Compound  Symmetry  System  experiment  Theory  Remark  Result
LiAgCrO4  I-4  on the lattice of LiAgMoO4  -  PBEsol  -  bulk elastic modulus 30 GPa
Ag₆Si₂O₇  P2/c  -  -  evGW0@r2SCAN  -  calculated Eg 1.53 eV
BaCaSb  P4/nmm  -  -  HSE06  -  softest optical mode frequency at q = 0 (negative if unstable) 26.64 1/cm
Sc4Mn4PbSi3  I4mm  no spin  -  rMS-RPBEl  doubtful: it includes the strain energy of another functional's geometry  energy relative to the FM-initialized state 373.7 meV per Mn atom
MnPdPtNi  Pmmm  -  -  PBEsol  -  calculated Eg 0.00 eV
C₂₃H₁₂F₃NO₆S₄  P-1  -  -  DSH  -  calculated Eg^dir 2.873 eV
PtAu₈  I4/mmm  -  -  PBEsol  -  bulk elastic modulus 186 GPa
Ru2V2CN3  Cmmm  -  -  MVS  -  calculated Eg 0.00 eV
ordered Cs₀.₅K₁.₅S  P-4m2  keeping the CsRb₃S₂ lattice  -  PBEsol  -  mean nearest-neighbour (NN) spacing 3.347 angstrom; average nearest-neighbor distance at the 4-coordinate K site 3.347 angstrom
CoRu2Ni3Si6  P4mm  -  -  PBEsol  -  calculated Eg 0.00 eV
Ga₂STe₂  Imm2  -  -  PET-OMat-S (machine-learned potential)  -  bulk elastic modulus 21 GPa
InGaO3  C2/c  -  InGaO3 (β-Ga2O3 type, C2/m): band gap 3.3 eV (approximate)  r2SCANh  -  calculated Eg^dir 3.092 eV